Simulation summary

Calculations on Mo3Si on Ge(110) with DFT (r2SCAN) yield a γ_int of 1.58 J m⁻².